| crystal | space group | case | method | E_surf [J m-2] |
|---|---|---|---|---|
| RuNi3Al4 | P4/mmm | (110) surface, 4.2 Å film | r2SCAN+rVV10 | 2.21 |